Simulation summary

1. (101) surface of α-cristobalite SiO2 with a single-silanol density of 4.9 nm⁻², C atom (in C10H29N4Ta; bonded to 3 H and N; one of 6 alike) of reacted Ta(NtBu)(NMe2)3 (turned into C10H29N4Ta (with H2 from the slab, on O)), adsorbate coverage of 0.61 per nm²: r2SCAN+rVV10 (remark: other products may be lower) shortest bond length C-H 1.09 Å, longest bond length C-H 1.10 Å, bond length C-N 1.45 Å, height above the adsorbate-free surface's top heavy atom 4.8 Å
2. hydroxylated (-111) surface of monoclinic HfO2 with 2.3 terminal and 2.3 bridging OH groups per nm², C atom (bonded to 3 H and N; one of 4 alike) of intact adsorbed SiMe2(NMe2)2, adsorbate coverage of 0.76 per nm²: r2SCAN+rVV10 shortest bond length C-H 1.09 Å, longest bond length C-H 1.10 Å, bond length C-N 1.49 Å, height above the adsorbate-free surface's top heavy atom 1.4 Å
3. bare Ru(0001) slab, C atom (bonded to 2 H and 2 C; one of 2 alike) of intact adsorbed tricarbonyl(1,3-cyclohexadiene)ruthenium, adsorbate coverage of 0.99 per nm²: r2SCAN+rVV10 (remark: at best metastable, as a reacted form is lower) shortest bond length C-H 1.09 Å, longest bond length C-H 1.10 Å, shortest bond length C-C 1.51 Å, longest bond length C-C 1.53 Å, height above the adsorbate-free surface's top heavy atom 4.8 Å
4. p(2×1)-O/Mo(110) (0.5 ML, threefold hollow), C atom (in C2H8NSi; bonded to 3 H and N; one of 2 alike) of reacted SiH3(NMe2) (split into C2H8NSi (on Mo and O) and H (on Mo)), adsorbate coverage of 0.89 per nm²: r2SCAN+rVV10 (remark: other products may be lower) shortest bond length C-H 1.09 Å, longest bond length C-H 1.10 Å, bond length C-N 1.48 Å, height above the adsorbate-free surface's top heavy atom 2.1 Å
5. hydroxylated α-Al2O3 (0001) facet with bridge-bonded OH at a surface concentration of 15.3/nm², C atom (bonded to 3 H and C; one of 3 alike) of intact adsorbed AlEt3, adsorbate coverage of 0.73 per nm²: r2SCAN+rVV10 shortest bond length C-H 1.09 Å, longest bond length C-H 1.10 Å, bond length C-C 1.54 Å, height above the adsorbate-free surface's top heavy atom 3.0 Å